Simulation summary

| Compound | Symmetry | Method | Remark | Theoretical band gap [eV] | lab value |
|---|---|---|---|---|---|
| LaYPt₂Ga₂ | #164 | r2SCAN meta-GGA | - | 0.00 | - |
| CuScSnSe₃ | #11 | r2SCAN meta-GGA | - | 1.00 | - |
| CuCr₂Te₄ | #227 | HSE06 hybrid DFT | - | 0.00 | - |
| C₁₂H₁₄N₈S₂ | #15 | HSE06 hybrid DFT | - | 4.74 | - |
| C₃H₅KN₂O₅ | #58 | HSE06 hybrid DFT | - | 4.80 | - |
| LiLaSnTe₃ | #11 | r²SCAN+rVV10 | - | 0.96 | - |
| K₄Y₃US₈ | #166 | HSE06 hybrid DFT | - | 1.06 | - |
| GaPSe₄ | #14 | r²SCAN+rVV10 | - | 1.55 | - |
| K₂Na₄Ge₂O₇ | #4 | HSE06 hybrid DFT | - | 4.87 | - |
| Cs₂PoF₆ | #164 | r2SCAN meta-GGA | - | 5.11 | - |
| Ag3VO4 | Pmn21 | r2SCAN meta-GGA | - | 1.15 | - |
| C₁₁H₁₄N₄O₅ | #2 | HSE06 hybrid DFT | - | 4.33 | - |
| NaTl₂VCl₆ | #12 | HSE06 hybrid DFT | - | 2.87 | - |
| Rh6ZnGa5 | Cmmm | r2SCAN meta-GGA | - | 0.00 | - |
| Co₃MnTe₄ | #215 | HSE06 hybrid DFT | - | 1.21 | - |
| KCu₂TeCl₈ | #2 | HSE06 hybrid DFT | - | 0.89 | - |
| Rb₃Ce₂TbS₆ | #12 | HSE06 hybrid DFT | 4f levels left out | 2.93 | - |
| ErSeF | Pnma | HSE06 hybrid DFT | 4f levels left out | 2.90 | - |
| Cs5K3Cl8 | R-3m | HSE06 hybrid DFT | - | 6.15 | - |
| RaMg2S3 | Immm | HSE06 hybrid DFT | - | 3.18 | - |
| vanadium(IV) oxide | #29 | HSE06 hybrid DFT | - | 2.06 | VO2 (P21/c): band gap = 0.6 eV |
| RbPuCl₅ | #15 | HSE06 hybrid DFT | - | 2.49 | - |
| TlCuScF6 | C2 | r²SCAN+U | - | 2.74 | - |
| KYP4O12 | C2/c | HSE06 hybrid DFT | - | 7.48 | - |
| Rb₃AuClF | #11 | r²SCAN+rVV10 | - | 3.47 | - |
| RuPd | #129 | HSE06 hybrid DFT | - | 0.00 | - |
| SrAc₃Fe₄O₁₂ | #38 | HSE06 hybrid DFT | - | 0.00 | - |
| Ba2AlNbS6 | R-3m | HSE06 hybrid DFT | - | 0.83 | - |
| K₃ScCr₂S₆ | #12 | r2SCAN meta-GGA | - | 1.92 | - |
| Y₂PtAu₃Ga₄ | #115 | r2SCAN meta-GGA | - | 0.00 | - |
| Ge₂OBr₂ | #12 | HSE06 hybrid DFT | - | 3.39 | - |
| KPaSb₂ | #166 | r²SCAN+rVV10 | - | 0.96 | - |